Calculated properties

Formula	Space group	System	Theory	Remark	Result
Nb3S	Pm-3n	-	DFT (r2SCAN)	-	N(E) within ~0.4 eV of E_F 0.520 states/eV per atom
Ba2ThCu2Se5	C2/m	-	DFT-PBEsol	-	m_e* 0.44 m0
Na2Li3SbO5	Cm	-	SCAN	doubtful: it includes the strain energy of another functional's geometry	mixing enthalpy with respect to C2/m Li5SbO5 and C2/m Na5SbO5 59.16 meV per atom
CuSiF6	P-1	O(F) (site 1 of 3), 16.7% O	RS-DDH	-	computed maximum gap around the Fermi energy 4.612 eV; computed E_LUMO − E_HOMO 4.612 eV; net spin magnetic moment per cell 2 Bohr magnetons; largest atomic spin magnetic moment 0.860 Bohr magnetons